At the rev-vdW-DF2 level, As_Mo defect 2.4 Å beneath the Si-terminated hexagonal MoSi2(10-11) surface (remark: metastable, as a structure with a displaced host atom lies over 1 eV lower) shows an As z-coordinate relative to the top atoms of the clean slab (positive towards vacuum) of -1.85 angstrom, a deviation of the arsenic atom from the regular lattice position of 0.73 angstrom, a distance from the arsenic atom to its nearest silicon neighbor of 2.40 angstrom, a distance from the arsenic atom to its nearest molybdenum neighbor of 2.74 angstrom, a QTAIM charge of As of -0.52 e and a maximum displacement of the host atoms of 0.50 angstrom.